First-principles data

We ran transition-state theory on r2SCAN+rVV10 on the ligand transfer F* + SnCl2 → Cl* + SnFCl, which hands Cl to a top Si atom (originally bonded to 3 O and 1 F) on α-cristobalite SiO$_{2}$(101), θ(F) = 4.9 nm⁻² (1.63 nm^2 surface supercell) (remark: this method missed its lab check on barriers; a lower path may exist) and found that its log10 of the rate of crossing the barrier in s⁻¹ (from the gas at 1 Torr, per free site, 150 °C) is -8.1, its log10 of the rate of crossing the barrier in s⁻¹ (from the gas at 1 Torr, per free site, 250 °C) is -6.4, its log10 of the rate of crossing the barrier in s⁻¹ (from the gas at 1 Torr, per free site, 350 °C) is -5.2, its log10 of the rate constant of crossing the barrier in s⁻¹ (from the adsorbed state, 150 °C) is -2.5, its log10 of the rate constant of crossing the barrier in s⁻¹ (from the adsorbed state, 250 °C) is 0.3 and its log10 of the rate constant of crossing the barrier in s⁻¹ (from the adsorbed state, 350 °C) is 2.2.